Calculated properties

[r2SCAN] IrAsTe (space group P2₁3, cubic), for T = 300 K: 50% thermal conductivity accumulation frequency at 100 nm grain size = 83 cm-1, 90% thermal conductivity accumulation frequency at 100 nm grain size = 141 cm-1
[r2SCAN] calcium tantalum aluminum silicate (Ca₃Al₃TaSi₂O₁₄) (space group P321, trigonal) (remark: signs depend on the cell's orientation): 11 component of the linear electro-optic tensor r = 0.96 pm/V, 41 component of the linear electro-optic tensor r = -0.06 pm/V